formula; space group; method; elastic constant C45 [GPa]; elastic constant C46 [GPa]; elastic constant C56 [GPa]
triclinic CuMn2CrO6; P1; r2SCAN+U; 3.1; -9.8; -1.5